First-principles data

| formula | method | remark | E$_{th}$ (thermochemical, 0 K) [eV] |
|---|---|---|---|
| gas-phase dissociative electron attachment e⁻ + SnMe3(GeH3) → SnMe2(GeH3) + CH3⁻ | ωB97M-V//ωB97X-D3(BJ) | not checked against measurements | 2.86 |